First-principles data

compound, space group, system, theory, remark, result
CHNH(a) → HCN(a) + H(a) on the Si-terminated (10-12) face of TaSi2, -, -, harmonic transition-state theory on optB88-vdW//rev-vdW-DF2, the same calculation in rev-vdW-DF2 missed its lab check on barriers; the surface itself rearranges, log10 of the forward rate constant in s⁻¹ at 200 °C 3.8; log10 of the forward rate constant in s⁻¹ at 300 °C 5.5; log10 of the forward rate constant in s⁻¹ at 400 °C 6.7; log10 of the backward rate constant in site⁻¹ s⁻¹ at 300 °C and unit coverages 3.7
bare Mo(110), -, "reaction C6H17N2Si* + H2O → SiMe2(NMe2)2 + OH* at a full inhibitor layer of bis(dimethylamino)dimethylsilane (bound by SiMe2(NMe2)2 → SiC6H17N2* + ½ H2; 2.0 per nm²), 1.54 nm² cell", RPBE//r2SCAN+rVV10, r2SCAN+rVV10 missed its lab check on layers' densities and losses, apparent activation energy relative to the separated reactants 0.84 eV
aqueous Si-N scission of SiF3-N(SiH3)2 (SiN cluster model) by 2 HF, -, "1 M pre-complexed etchant, +3 explicit H2O, associative route", r2SCAN-D4/SMD//B3LYP-D4, this method missed its lab check; the change with temperature is unreliable; ωB97M-V's Si-N barriers are far below those from measured etch rates, log10 of the reaction rate per bond in 1/s from the Eyring equation at 80 °C with the preassociated etchant complex at 1 M 6.4
β-Si3N4(0001) surface with 6.0 NH2/nm² and 6.0 NH/nm², -, "reaction N-H* + Si(nPr)Cl3 → N-Si(nPr)Cl2* + HCl (first ligand exchange), lateral cell area of 1.50 nm²", HSE06-D3(BJ)//r2SCAN+rVV10, r2SCAN+rVV10 missed its lab check on barriers, activation barrier from the adsorbed state 0.51 eV; TS energy vs. separated reactants -0.11 eV
α-cristobalite SiO2(101) with 4.9 Si-H per nm², -, "etch step (*O)3SiH + H2O(g) → (*O)3Si(OH) + H2(g) (H2O replacing H), 1.63 nm² slab model", r2SCAN+rVV10, -, "highest occupied eigenvalue of the reacted slab, referenced to the vacuum level, with no gas-phase products present -8.06 eV; slab LUMO energy vs. vacuum after reaction, with any gas-phase product removed -0.76 eV; outward surface dipole change per cell from before to after the step, with any gas-phase product removed 0.04 e Å"
"Si2H6 on OH/H-terminated Si(100)-(2×1), one of each per dimer, with the OH groups all on one side of the dimer row", -, 0.85 intact molecules per nm², RPBE-D3//r2SCAN+rVV10, "not checked against measurements; at best metastable, as a reacted form is lower in r2SCAN+rVV10", ΔE_ads (negative means binding) -0.27 eV
dissociative ionization of gaseous CrBr4 into CrBr3 + Br⁺ + 2 e⁻ by electron impact, -, -, PBE0-D3(BJ)//ωB97X-D3(BJ), not checked against measurements, minimum energy thermochemically required for the reaction at 0 K 13.62 eV
cyclo[C(C(C)(CH3))CCHC(CH3)(O)CHCH]* + O* → cyclo[C(C(C)(CH2))CCHC(CH3)(O)CHCH]* + OH* on Ru(10-11), -, -, rev-vdW-DF2, this method missed its lab check, activation barrier from reactants adsorbed at infinite separation 1.43 eV
cubic magnesia, Fm-3m, "hydrogen replacing oxygen, 1E20 defects/cc, defect charge +1, free-carrier scattering off", HSE06 (partly with r2SCAN force constants) + T-matrix and Boltzmann transport, the same calculation in r2SCAN missed its lab check on dopants that give free carriers; the defect's scattering is probably a little low, "lattice thermal conductivity suppression (1 − κ_L/κ_L,0) at room temperature 9.7 %; added lattice thermal resistivity Δ(1/κ_L) at room temperature 2.0 m K/kW"
the gas-phase dissociative ionization e⁻ + NbCl4(SMe) → NbCl4⁺ + SMe + 2 e⁻, -, -, PBE0-D3(BJ)//ωB97X-D3(BJ), not checked against measurements, minimum energy thermochemically required for the reaction at 0 K 9.83 eV
Si DB with Si_2O backbonding near the interface of HfO2/SiO2/Si(001), -, "0.6 Å into the Si from interface 1, the upper (001) face of Si against SiO2, total charge 0, reaction: Si-H + H2O → Si-OH + H2", DFT-HSE06, one path at one site in one model; the molecule starts bonded to another atom; not checked against measurements, energy of the initial state with respect to a lone neutral passivated site and a free H2O molecule -1.46 eV
the reaction SiClN(CH3)2* → N(CH3)2* + SiCl* on Si-terminated NiSi2(111), -, -, r2SCAN+rVV10//rev-vdW-DF2, the same calculation in rev-vdW-DF2 missed its lab check, activation energy (E_a) relative to the adsorbed reactant state 0.53 eV
"4H-SiC(0001), with one OH on each top Si atom", -, "ordered monolayer of the silanetriol C8H20O3Si (O-H* + R-Si(OH)3 → O-Si(OH)2R* + H2O, R = octyl)", r2SCAN+rVV10 on rev-vdW-DF2 geometries, "not checked against measurements; on the hexagonally stacked one of this polytype's two terraces; the silanes aren't cross-linked; a small difference, which magnifies errors", reaction energy per additional molecule as coverage goes from 3.49 to 4.07 nm⁻² (negative if favourable) -1.5 eV; reaction energy per additional molecule as coverage goes from 4.07 to 4.88 nm⁻² (negative if favourable) 2.4 eV
gaseous MoCl(NCMe), -, name: (acetonitrile)chloromolybdenum, ωB97M-V//ωB97X-D3(BJ), not checked against measurements; spin-contaminated, vertical electron detachment energy of the anion 1.70 eV
adsorbed layer of C atoms on Si/Ti-terminated Ti5Si3(0001), -, lateral cell area: 1.44 nm², rev-vdW-DF2, "not checked against measurements; the surface itself rearranges; a forced packing, past saturation", "adlayer formation energy per adsorbate at 16.0/nm², with gaseous CH4 and H2 as reference states 1.43 eV"
amorphous HfO2 with 6.7 OH per nm², -, "reaction ZrCp(NMe2)3 → Zr(C5H5)(NMe2)2* + NMe2* (ZrCp(NMe2)3 = (cyclopentadienyl)tris(dimethylamido)zirconium), 1.19 nm² cell", optB88-vdW//r2SCAN+rVV10, r2SCAN+rVV10 missed its lab check on barriers; a lower path may exist; one patch of a glass that a learned potential made; the saddle may be that of another motion, apparent activation energy relative to the separated reactants -0.34 eV
Cu2O(100) with 5.6 bridging OH/nm² (model of native copper oxide), -, "reaction RuCpEt(CO)2 → Ru(C5H5)(CO)2* + Et* (RuCpEt(CO)2 = dicarbonyl(cyclopentadienyl)(ethyl)ruthenium), slab cell with a surface area of 1.43 nm²", HSE06-D3(BJ)//r2SCAN+rVV10, not checked against measurements; the path runs on past a lower product, E(adsorbed products) − E(separated reactants) 0.82 eV
I⁺ elimination from SiI3⁺ in vacuum to yield SiI2, -, -, ωB97M-V//ωB97X-D3(BJ), not checked against measurements, energy of dissociation at 0 K 4.49 eV
amorphous phase of In-Ga-Zn-O with 5:1:6 cation stoichiometry, -, "O atom (bonded to 2 In and 2 Zn at 2.03 to 2.18 Å), defect-free quenched configuration #3", DFT-r2SCAN, such values missed their lab check; a learned potential made the glass, ¹⁷O NMR quadrupolar coupling parameter C_Q 3.11 MHz; quadrupole asymmetry parameter η 0.26
the gas-phase dissociative electron attachment e⁻ + SeH(tBu) → SeH⁻ + tBu, -, -, PBE0-D3(BJ)//ωB97X-D3(BJ), not checked against measurements, minimum energy thermochemically required for the reaction at 0 K 0.33 eV
gas-phase reaction AlEt3 + H2S → AlEt2(SH) + C2H6, -, -, transition-state theory on r2SCAN-D4//PBE0-D3(BJ), not checked against measurements; the barrier from the reactants' complex may be much higher, common logarithm of the pseudo-unimolecular rate constant in s⁻¹ at 200 °C with the co-reactant at 100 Pa 3.2; common logarithm of the pseudo-unimolecular rate constant in s⁻¹ at 300 °C with the co-reactant at 100 Pa 3.0; common logarithm of the pseudo-unimolecular rate constant in s⁻¹ at 400 °C with the co-reactant at 100 Pa 2.9
amorphous phase of In-Ga-Zn-O with 4:2:3 cation stoichiometry, -, "Ga atom (bonded to 4 O at 1.81 to 1.87 Å), defect-free quenched configuration #3", DFT-r2SCAN, such values missed their lab check; a learned potential made the glass, C_Q(⁷¹Ga) 8.6 MHz; quadrupole asymmetry parameter η 0.81
Cr_Hf in free-standing monolayer 1T-HfSe2, -, -, r2SCAN+rVV10, "depends on the cell's size; a lower bound, as the guest's own compounds aren't counted; not checked against measurements", "neutral defect formation energy (Hf-rich, Cr from bcc Cr) 2.85 eV; neutral defect formation energy (Se-rich, Cr from bcc Cr) -1.56 eV"
Ni/Si-terminated NiSi(111) with adsorbed NH2, -, -, RPBE//rev-vdW-DF2, the same calculation in rev-vdW-DF2 missed its lab check, formation energy ΔE_f with respect to gaseous NH3 and H2 -0.68 eV